{"formula": "Ca3MgHg4As4", "sg": "P1", "xc": "DFT (r2SCAN)", "remark": "doubtful: the cell and its end members may not have kept one structure", "ΔH_mix relative to CaHgAs (C2/m) and MgHgAs (C2/m) [meV per atom]": 43.14}
{"formula": "CaMgHg2As2", "sg": "P1", "xc": "DFT-PBEsol", "remark": "doubtful: the cell and its end members may not have kept one structure", "ΔH_mix relative to CaHgAs (C2/m) and MgHgAs (C2/m) [meV per atom]": 47.62}